Computed values

silicon carbide [P6_3mc], Na occupying an interstitial site at a (4,1) stacking fault lying in the (0001) plane, polytype 4H, Zhdanov indices listed towards the silicon face, defect charge +1, with respect to its most favourable bulk site on whichever side of the polar fault is lower in energy by PBEsol on rescaled r2SCAN geometries (VASP) (remark: not checked against measurements; uncertain by about 0.005 eV from the potential step across the fault) → relative energy of the site coordinated by 4 C, 0.9 Å from the fault centre towards the anion-terminated face 1.387 eV, site energy E_site for a position adjacent to 3 C and 3 Si, offset 3.7 Å from the middle of the fault toward the cation-polar face 0.114 eV
silicon [Fd-3m], Tl substituting for Si at the (111) coherent twin boundary, charge state -1, relative to its bulk site by HSE06 on r2SCAN geometries (VASP) (remark: not checked against measurements) → relative energy of the site with local hexagonal stacking at a distance of 1.2 Å from the middle of the fault -0.084 eV, E_seg (cubic stacking, 2.0 Å from the fault midplane) -0.024 eV
germanium [Fd-3m], interstitial Na at the (111) extrinsic stacking fault, charge state +1, relative to its most stable bulk site by HSE06 on r2SCAN geometries (VASP) (remark: not checked against measurements) → relative energy of the site adjacent to 4 germanium atoms at a distance of 0.4 Å from the middle of the fault -0.028 eV, relative energy of the site adjacent to 6 germanium atoms at a distance of 3.3 Å from the middle of the fault -0.539 eV
gallium arsenide [F-43m], Mg_Ga at the ESF on the (111) plane, charge state -1, relative to its bulk site on the lower-energy side of the polar fault by HSE06 on r2SCAN geometries (VASP) (remark: not checked against measurements; uncertain by about 0.005 eV from the potential step across the fault) → E_site (cubic stacking, 1.2 Å from the fault midplane toward the anion face) -0.013 eV, site energy at 2.0 Å from the fault center toward the cation face (hexagonal stacking) -0.018 eV, relative energy of the site in a hexagonally stacked layer 4.5 Å from the fault centre towards the anion-terminated face -0.024 eV
aluminum [Fm-3m], F in an interstitial site at the coherent twin boundary with (111) twin plane, ΔE = E(site) − E(most stable bulk site) by RPBE on rescaled r2SCAN geometries (VASP) (remark: not checked against measurements) → relative energy of the site adjacent to 4 aluminum atoms at a distance of 1.7 Å from the middle of the fault -0.027 eV
gallium phosphide [F-43m], Sb_Ga at the (111) intrinsic stacking fault, charge state 0, relative to its bulk site by PBEsol on rescaled r2SCAN geometries (VASP) (remark: not checked against measurements) → site energy at 0.4 Å from the fault center toward the cation face (hexagonal stacking) -0.275 eV, relative energy of the site in a hexagonally stacked layer 2.8 Å from the fault centre towards the anion-terminated face -0.041 eV
indium phosphide [F-43m], helium interstitial at an intrinsic-type stacking fault with (111) fault plane, charge state 0, relative to its most stable bulk site by HSE06 on r2SCAN geometries (VASP) (remark: not checked against measurements) → site energy at 1.8 Å from the fault center toward the anion face, next to 3 In and 3 P -0.186 eV